When Si diffusion along the Σ3 (111)[1-10] symmetric tilt grain boundary in fcc Ir is calculated with RPBE (remark: the same calculation in r2SCAN missed its lab check), the ΔE_seg (reference: most stable solute site in bulk Ir, negative = segregation favored) is -0.12 eV.